DFT results

- (010)-oriented Ca2 Ge1 Zn3 surface (Pmc21), film thickness 7.7 Å: vdW-DF2 (remark: doubtful) density of states within about 0.2 eV of the Fermi level 0.588 states/eV per atom
- Co5 Pd1 (P4/mmm), Cu_Co (site 3 of 3), 10% Cu-doped: DFT-PBEsol density of states within about 0.4 eV of the Fermi level 0.993 states/eV per atom, spin polarisation near the Fermi level -65.16 %, net spin moment of the cell 15.95 μB, largest spin moment on one atom 1.813 μB
- Bi1 In2 Pt9 (P4/mmm), Sb_Bi, 1 out of 4: PET-OMat-S (machine-learned potential) substitution energy -0.63 eV
- CdI2, neutral I vacancy in a sheet, 36-atom cell: DFT (LDA) (remark: doubtful) work function 4.07 eV
- (10-10)-oriented Ga1 Mg1 Pd1 surface (P-62m), film thickness 8.5 Å: HSEsol calculated band gap 0.00 eV
- Cu2 Ni7 (P-62m): DFT-r2SCAN bulk modulus 195 GPa
- ordered W0.5Mo1.5N (P-4m2), Vac_Mo× (site 3 of 3), 24-atom cell, μ_i = μ_i(pure element): MACE-MPA-0 (machine-learned potential) formation energy 1.24 eV
- CaMg5Sc4 (P4/mmm), neutral Sc vacancy (next to 8 Mg and 6 Sc), 40-atom cell, from the pure elements: DFT-PBEsol formation energy 1.49 eV
- ordered Hf1.5Ti0.5Pd (P4mm), Vac_Pd× (13-fold site), 24-atom simulation cell: r2SCAN+SOC density of states within about 0.4 eV of the Fermi level 0.761 states/eV per atom
- Mn3Al9Si (P63/mmc), Mo substituting for Mn, 1 in 6: DFT (LDA) (remark: doubtful: it includes the strain energy of another functional's geometry) substitution energy 0.51 eV
- Ag2 Al1 F6 K1 (R-3), Hg_Al, 1 out of 4: HSE12 calculated widest gap near the Fermi level 3.907 eV, calculated gap between filled and empty levels 0.000 eV, net spin moment of the cell 1 μB, largest spin moment on one atom 0.154 μB
- Ba2 Hf1 La1 O6 (C2/m), Zr_Hf, 1 out of 4: r2SCAN+D3(BJ)-ATM+SOC (remark: doubtful: it includes the strain energy of another functional's geometry) substitution energy 0.28 eV
- RbNa2Bi (Pmmn): PET-OMat-S (machine-learned potential) lowest optical phonon at the zone centre (negative if imaginary) 37.17 cm⁻¹
- Al5As2Sb3 (R3m), neutral Al vacancy (site 5 of 5), 40-atom cell: DFT-r2SCAN (remark: doubtful: the moment doesn't fit the electron count, so bands are partly filled on this k-mesh) net spin moment of the cell 1.166 μB, largest spin moment on one atom 0.379 μB
- Pt3 Sn4 (C2/m): DFT-PBEsol formation energy -0.51 eV/atom
- C2 N3 Nb3 V2 (P3m1): BEEF-vdW density of states within about 0.4 eV of the Fermi level 0.537 states/eV per atom
- paratellurite (TeO2): DFT-PBEsol elastic constant C44 30.65 GPa, Poisson's ratio (Hill average) 0.231 [experimental value: C44 = 26.5 GPa (paratellurite, single crystal, constant electric field), Poisson's ratio = 0.314 (tetragonal, 298 K, Hill average from single-crystal constants, ultrasonic pulse)]
- (11-20)-oriented Ag2 Cl6 Mn1 Pb1 surface (R-3), film thickness 13.3 Å: r2SCAN+rVV10 (remark: doubtful: it includes the strain energy of another functional's geometry) surface energy 0.33 J/m2
- ordered HgSe0.125Te0.875 (Pmm2), Al_Hg (site 1 of 6), 12.5% Al-doped: DFT-r2SCAN lattice constant a 4.616 Å, lattice constant b 9.191 Å, lattice constant c 13.08 Å, mean distance from the doped site to its 4 nearest neighbours 2.701 Å, change in volume per atom -0.404 %
- Bi3 S1 Sb1 Te5 (Cm), Bi_Te× (site 2 of 5), 30-atom cell, μ_i = μ_i(pure element): r2SCAN+D3(BJ) (remark: doubtful) formation energy 1.50 eV
- Co1 O4 V1 (Cmcm): GW (G0W0@HSE06) calculated widest gap near the Fermi level 3.465 eV, calculated gap between filled and empty levels 3.465 eV
- Zr4InC2Se (P-6m2), neutral In-on-Se antisite, 32-atom cell, from the pure elements: TM (remark: doubtful: it includes the strain energy of another functional's geometry) formation energy 3.83 eV
- (10-10)-oriented Au4 Cu1 Mg2 Sn1 surface (R-3m), film thickness 6.6 Å: PET-OMat-S (machine-learned potential) surface energy 0.78 J/m2
- (010)-oriented Si surface (P21/m), hydrogen-terminated film, 5.8 Å thick: HLE16 ionization potential 6.67 eV
- In2Al4P5Sb (P3m1), neutral Al vacancy (site 1 of 4), 36-atom cell, from the pure elements: SCAN+rVV10 (remark: doubtful: it includes the strain energy of another functional's geometry) formation energy 2.10 eV
- Mo3 Se6 Ta1 Te2 (P-6m2), In_Mo (site 2 of 2), 11.1% In-doped: rMS-RPBEl density of states within about 0.4 eV of the Fermi level 0.436 states/eV per atom
- Rh1 Ti2 (I4/mmm), Mg_Rh, 1 out of 9: PET-OMat-S (machine-learned potential) substitution energy 2.48 eV
- Al3 Pt1 Si2 Y3 (P-62m), Y_i×, 27-atom simulation cell: optB88-vdW density of states within about 0.4 eV of the Fermi level 0.416 states/eV per atom
- Sc2PtPd (P4/mmm), neutral Pd-on-Pt antisite, 32-atom cell: DFT-r2SCAN density of states within about 0.4 eV of the Fermi level 0.609 states/eV per atom
- (100)-oriented Be1 Cd1 Se2 surface (Pna21), film thickness 13.5 Å: DFT-HSE06 ionization potential 6.38 eV
- Ga1 In3 P2 Sb2 (R3m): DFT-r2SCAN density of states within about 0.2 eV of the Fermi level 0.023 states/eV per atom
- ZrNbV4 (F-43m), Mn substituting for V, 1 in 16: DFT-PBEsol density of states within about 0.4 eV of the Fermi level 1.376 states/eV per atom